| Formula | Space group | Case | Method | Remark | Calculated band gap [eV] | expt. |
|---|---|---|---|---|---|---|
| Cd4 Mg1 S6 Zn1 | P3m1 | +2.4% biaxial (10-10) strain at constant perpendicular cell length | vdW-DF2 | - | 1.22 | - |
| F2 H1 Li1 | R-3m | biaxial ε∥ = -1%, (0001) plane | PBE0@PBE | - | 11.19 | - |
| ordered Cd0.5Zn0.5Te | R3m | biaxial ε∥ = -3.6%, (0001) plane | GGA-PBE | - | 0.57 | - |
| smithsonite (zinc carbonate) | R-3c | ε_[0001] = -1.2%, uniaxial | WC | - | 3.68 | - |
| In3GaPAs3 | Pmm2 | -1% biaxial strain in the (001) plane | PBEsol+D3 | doubtful: so small a gap may close between the k-points | 0.07 | - |
| Be3 Cd3 S1 Se5 | P3m1 | biaxial ε∥ = -1.5%, (0001) plane | HSE06@PBE | - | 1.61 | - |
| Mo2S2SeTe | P3m1 | - | GGA-PBE | - | 0.44 | - |
| Ba1 Hf2 O6 Sr1 | Fm-3m | biaxial ε∥ = -0.5%, (111) plane | GGA-PBEsol | - | 3.50 | - |
| Ca4 Nb1 Sc1 Se8 | C2/m | - | GGA-PBEsol | - | 0.00 | - |
| yttrium tantalate (YTaO4) | P-4m2 | at p = 2.5 GPa | GW (G₀W₀@PBE) | - | 3.66 | YTaO4 (phase not stated) at ambient pressure: optical gap = 5.0 eV (luminescence excitation spectrum) |
| ordered Sn0.4Ge0.6 | Cm | - | GGA-PBEsol | - | 0.00 | - |
| Ca1 Co2 O4 | Pnma | - | PBE+rVV10L+U | - | 1.68 | - |